Simulation summary

According to DFT-PBEsol, the band of the C-C stretch of CH3 bonded to C (mixed with the rock of CH3 bonded to C; the 2nd highest in wavenumber of 3 such; one mode per cell) at the reacting site after the step O-H* + Mo(NtBu)2(NMe2)2 → O-Mo(NtBu)2(NMe2)* + HNMe2 on hydroxylated α-cristobalite SiO2(101) (single silanols, 4.9 OH/nm²) (1.6 nm² surface cell) (remark: not checked against measurements; the product may have lower forms; rough, from few k-points) has an in-plane infrared intensity Ix + Iy per cell of 1.2 km/mol. According to rev-vdW-DF2, the band of the wag of SiH2 bonded to N and O (mixed with the scissor of SiH2 bonded to N and O; one mode per cell) at the reacting site before the step O-SiH2(NEt2)* + H2O → O-SiH2(OH)* + HNEt2 (earlier: SiH2(NEt2)2 binds at O-H and loses NEt2 as HNEt2) on amorphous InGaZnO4 with 6.9 OH per nm² (1.2 nm² cell) (remark: not checked against measurements; one small patch, and a learned potential made the glass) has an infrared intensity per cell for polarization perpendicular to the surface of 0.3 km/mol. At the r2SCAN+rVV10 level, the band of the Si-Si stretch of SiH3 bonded to Si (mixed with the motion of the slab's own bonds; 2 modes per cell) at the reacting site after the step Si2H6(g) → SiH3* + SiH3* (at two neighbouring top atoms (bare Si and bare Si)) on (111)-oriented silicon with hydrogen surface termination outside the reaction site (1.2 nm² surface cell) (remark: not checked against measurements; the product may have lower forms) shows an infrared intensity per cell for polarization perpendicular to the surface of 0.0 km/mol. According to DFT-PBEsol, the band of the scissor of NH2 bonded to Si (3 modes per cell) at the reacting site after the step N-H* + HfBr4 → N-HfBr3* + HBr on β-Si3N4(0001) with 6.0 NH2/nm² and 6.0 NH/nm² (1.5 nm² surface cell) (remark: not checked against measurements; the product may have lower forms) has an infrared intensity per cell for polarization perpendicular to the surface of 58 km/mol. According to DFT-PBEsol, the band of the Hf-O stretch of OH bonded to Hf (one mode per cell) at the reacting site before the step O-H* + O-MoO2Cl* → (O)2MoO2* + HCl (earlier: MoO2Cl2 binds at O-H and loses Cl as HCl) on hydroxylated monoclinic HfO2(-111), with 2.3 terminal OH and 2.3 bridging OH per nm² (1.3 nm² cell) (remark: not checked against measurements; other bonds also changed, which the equation doesn't show) has an infrared intensity per cell for polarization perpendicular to the surface of 32 km/mol. According to rev-vdW-DF2, the band of the Co-C stretch of C bonded to Co, O and three Rh (mixed with the symmetric Rh-C stretch of C bonded to Co, O and three Rh; the higher in wavenumber of 2 such; one mode per cell) at the reacting site after the step CoCp(CO)2 → Co(C5H5)(CO)* + CO* on bare (111)-oriented Rh (1.0 nm² surface cell) (remark: not checked against measurements; the product may have lower forms) has an infrared intensity per cell for polarization perpendicular to the surface of 10 km/mol. According to r2SCAN+rVV10, the band of the umbrella of CH3 bonded to In (one mode per cell) at the reacting site after the step InMe3 → InMe2* + Me* on bare (110)-oriented Mo (1.1 nm² surface cell) (remark: not checked against measurements; the product may have lower forms) has an infrared intensity per cell for polarization perpendicular to the surface of 0.0 km/mol. At the DFT-PBEsol level, the band of the skeletal bend at N bonded to two C and two Ru (mixed with the rock of CH3 bonded to N; the higher in wavenumber of 2 such; one mode per cell) at the reacting site before the step SiMe3* → SiMe2* + Me* (earlier: SiMe3(NMe2) dissociates at its bond to NMe2) on bare Ru(0001) (1.0 nm² cell) (remark: not checked against measurements) shows an infrared intensity per cell for polarization perpendicular to the surface of 0.1 km/mol. At the rev-vdW-DF2 level, the band of the rock of CH3 bonded to N (mixed with the antisymmetric N-C stretch of CH3 bonded to N; the 3rd highest in wavenumber of 3 such; 6 modes per cell) at the reacting site after the step Si-H* + Hf(NMe2)4 → Si-Hf(NMe2)3* + HNMe2 on (0001) face of 4H-SiC with each surface silicon capped by a single hydrogen atom (1.0 nm² surface cell) (remark: not checked against measurements; the product may have lower forms) shows an infrared intensity per cell for polarization perpendicular to the surface of 0.8 km/mol.